Calculated properties

* tetragonal Pt5AlP (P4/mmm), r2SCAN-optimized geometry: HSE ballistic conductance per area (across the (001) plane) 0.196 ×10¹⁵ S/m², ballistic conductance per area (across the (100) plane) 0.144 ×10¹⁵ S/m², ballistic conductance per area (across the (110) plane) 0.144 ×10¹⁵ S/m², ballistic conductance per area (across the (101) plane) 0.158 ×10¹⁵ S/m², ballistic conductance per area (across the (111) plane) 0.149 ×10¹⁵ S/m²
* monoclinic InGaZnO4 (P2/m), vacancy–Sn defect pair (VGa–SnGa), Ga and Zn ordered in rows, charge -1, spin 1/2, about C1 symmetry, nucleus: Zn with 4 O at 1.96 to 1.99 Å, 1.99 Å from the atom with the most spin: HSE (remark: this charge is never the stable one) quadrupole coupling eQVzz/h of ⁶⁷Zn 10.6 MHz, field-gradient asymmetry η 0.68, net spin on the atom (in its Voronoi cell) 0.003 electrons, net s spin on the atom (in its PAW sphere) -0.004 electrons, net p spin on the atom (in its PAW sphere) -0.005 electrons, net d spin on the atom (in its PAW sphere) 0.011 electrons